Formula & Method & Calculated direct gap E$_{g}$^dir [eV] \\
\hline
monoclinic KLuW$_{2}$O$_{8}$ & PBE0 & 5.95 \\